Calculated properties

Compound, Symmetry, System, Method, Remark, γ_surf [J m⁻²]
VRuO4 (vanadium ruthenium oxide), "P21/c, No. 14", "(010) surface, 4.7 Å thin film", SevenNet-0 (machine-learned potential), -, 1.0
MnFe2Co intermetallic, "P4mm, No. 99", "(110) surface, 3.9 Å thin film", MEAM (force field), -, 1.9
(010)-oriented CSi2N4 surface, "P21/m, No. 11", 5.5 Å thin film, SevenNet-0+D3(BJ) (machine-learned potential), -, 1.0
CrTaN2 (chromium tantalum nitride), "Cm, No. 8", "(010) surface, 6.2 Å thin film", GGA-PBEsol, not the ground state, 1.5
(11-20)-oriented Ga3P2As surface, "P3m1, No. 156", 3.9 Å thin film, LDA, -, 0.7
W2Ta intermetallic, "P-3m1, No. 164", "(10-10) surface, 3.9 Å thin film", r²SCAN, doubtful: it includes the strain energy of another functional's geometry, 3.5
Sr2ZrTiO6 (strontium zirconium titanium oxide), "I4/m, No. 87", "(100) surface, 11.2 Å thin film", r2SCAN+D3(BJ), doubtful: it includes the strain energy of another functional's geometry, 1.4
(100)-oriented hafnium titanate surface, "P-421m, No. 113", 4.7 Å thin film, LDA, -, 1.3
AgBiS (silver bismuth sulfide), "Pnma, No. 62", "(010) surface, 6.6 Å thin film", PET-OMat-S (machine-learned potential), -, 0.2
(110)-oriented tetragonal IrV surface, -, 11.5 Å thin film, r²SCAN, doubtful: it includes the strain energy of another functional's geometry, 3.2
RuMo, R-3m, "(11-20) surface, 8.3 Å film", GGA-PBEsol, doubtful: it includes the strain energy of another functional's geometry, 2.9
(001)-oriented rock-salt magnesium selenide surface, "Fm-3m, No. 225", 10.9 Å thin film, LDA, doubtful: it includes the strain energy of another functional's geometry, 0.5
(100)-oriented SnGeO4 surface, "Pmn21, No. 31", 7.7 Å thin film, GGA-PBEsol, -, 1.9
RuRhCoAl3, Amm2, "(010) surface, 8.3 Å film", GGA-PBE, doubtful: it includes the strain energy of another functional's geometry, 2.4
Mg3ZnO4, P4/mmm, "(110) surface, 8.5 Å film", GGA-PBEsol, -, 0.9
Ti2Co3Al3 intermetallic, "R3m, No. 160", "(11-20) surface, 6.9 Å thin film", EAM (force field), -, 1.4